First-principles data

With PBEsol at r²SCAN's lattice, we obtain for the Si(Y)–V(O) complex in cubic yttria (charge +1, C1 symmetry, local vibrational mode: the 3rd highest of 3, mainly a stretch of O-Si) (remark: its lab check passed, but had no case like this; may lie within the host's longitudinal optical band) a harmonic wavenumber of 627 cm-1.
Calculations on the band of the antisymmetric C-H stretch of CH3 bonded to O (2 modes per cell) at the reacting site after the step O-H* + SiMe3(OMe) → O-SiMe2(OMe)* + CH4 on amorphous SiO₂ with a surface OH density of 4.1 nm⁻² (1.5 nm² per periodic cell) with r²SCAN+rVV10 (remark: such values missed their lab check in r2SCAN+rVV10; one small patch, and a learned potential made the glass; the product may have lower forms) yield a harmonic wavenumber (intensity-weighted mean) of 3102 cm-1, an anharmonic wavenumber (Morse estimate) of 2974 cm-1 and a harmonic wavenumber with D in place of H of 2303 cm-1.
With PBEsol, we obtain for the band of the Si-O stretch of OH bonded to Si (2 modes per cell) at the reacting site before the step O-H* + SiMe3(NMe2) → O-SiMe3* + HNMe2 on β-Si3N4(0001) with 6.0 OH and 6.0 NH per nm² (1.5 nm² cell) (remark: such values missed their lab check in r2SCAN+rVV10) a harmonic wavenumber (intensity-weighted mean) of 913 cm-1.
With rev-vdW-DF2, we obtain for the band of the As-S stretch of S bonded to As and two Ga (one mode per cell) on GaAs(100)-(2×2), ending in As-S pairs (1.3 nm² per periodic cell) a harmonic wavenumber of 289 cm-1.
With PBEsol at r²SCAN's lattice, we obtain for the Be(Ga)–S(N) complex in GaN (gallium nitride) (charge 0, Cs symmetry, local vibrational mode: the 3rd highest of 5, mostly of atoms other than the defect's Be, in a phonon gap) (remark: its lab check passed, but had no case like this) a harmonic wavenumber of 394 cm-1.
With r²SCAN+rVV10, we obtain for a gain peak (mostly the umbrella of CH3 bonded to Si) in the infrared difference spectrum (after less before, reacting groups only, field normal to the surface, 20 cm-1 line width) of the step O-H* + SiMe3(NMe2) → O-SiMe3* + HNMe2 on amorphous HfO₂ with a surface OH density of 6.7 nm⁻² (1.2 nm² per periodic cell) (remark: such values missed their lab check in r2SCAN+rVV10; one small patch, and a learned potential made the glass; the product may have lower forms) a harmonic wavenumber of 1269 cm-1.
With r²SCAN+rVV10, we obtain for the band of the rock of CH3 bonded to Mo and Si (mixed with the rock of CH3 bonded to Si; the highest in wavenumber of 3 such; one mode per cell) at the reacting site after the step SiHMe3 → SiMe3* + H* on Mo(110) with no preadsorbed species (1.1 nm² per periodic cell) (remark: such values missed their lab check in r2SCAN+rVV10; the product may have lower forms) a harmonic wavenumber of 848 cm-1 and a harmonic wavenumber with D in place of H of 685 cm-1.
Calculations on the C(O)–Ga(Hf) complex in ordered Hf₀.₅Zr₀.₅O₂ (Pc, #7) (polar orthorhombic phase, Hf and Zr in alternate (001) planes, charge +3, at a 3-fold site of O, C1 symmetry, local vibrational mode: the highest of 4) with r2SCAN (remark: its lab check passed, but had no case like this; the structure may be metastable in r2SCAN) yield a harmonic wavenumber of 1135 cm-1 and a harmonic wavenumber (¹³C in place of ¹²C at the defect's C) of 1101 cm-1.
With PBEsol, we obtain for the band of the bend of SiH bonded to two Si and Sn (the lower in wavenumber of 2 such; one mode per cell) at the reacting site before the step H* + H* → H2(g) (at neighbouring atoms of two dimers in one row (Si-H and Sn-H)) on (2×1) phase of H-covered Si(001) (2.4 nm² per periodic cell) a harmonic wavenumber of 547 cm-1.
With PBEsol, we obtain for the band of the bend of OH bonded to Ge (mixed with the antisymmetric N-C stretch of CH3 bonded to N; rock of CH3 bonded to N; one mode per cell) at the reacting site after the step O-H* + Hf(NMe2)4 → O-Hf(NMe2)3* + HNMe2 on dimerized Ge(100)-(2×1) slab with one Ge–OH and one Ge–H bond per dimer (all Ge–OH on the same side of the row) (1.3 nm² per periodic cell) (remark: another conformer than in r2SCAN+rVV10; the product may have lower forms) a harmonic wavenumber of 1066 cm-1.
With r2SCAN, we obtain for the O(P)–Si(In) complex in InP (indium phosphide) (charge +2, Cs symmetry, local vibrational mode: the 7th highest of 7 found about its light atoms, in a phonon gap) (remark: its lab check passed, but had no case like this; the defect has a further local mode, which wasn't calculated) a harmonic wavenumber of 215 cm-1, a harmonic wavenumber (¹⁸O in place of ¹⁶O at the defect's O) of 213 cm-1 and a harmonic wavenumber (³⁰Si in place of ²⁸Si at the defect's Si) of 213 cm-1.
With r²SCAN+rVV10, we obtain for the band of the rock of CH3 bonded to C (mixed with the twist of CH2 bonded to C and Zn; the highest in wavenumber of 4 such; one mode per cell) at the reacting site before the step ZnEt* → Zn* + Et* (earlier: ZnEt2 dissociates at its bond to Et) on Ru(0001) with no preadsorbed species (1.0 nm² per periodic cell) (remark: such values missed their lab check in r2SCAN+rVV10) a harmonic wavenumber of 1238 cm-1 and a harmonic wavenumber with D in place of H of 972 cm-1.
With PBEsol, we obtain for the band of the Ga-F stretch of F bonded to Ga and W (mixed with the Zn-O stretch of OH bonded to two Zn; one mode per cell) at the reacting site after the step O-H* + WF6 → O-WF5* + HF on amorphous InGaZnO4 with 6.9 OH per nm² (1.2 nm² cell) (remark: such values missed their lab check in r2SCAN+rVV10; one small patch, and a learned potential made the glass; the product may have lower forms; less sure, as it couples to atoms that were held) a harmonic wavenumber of 448 cm-1.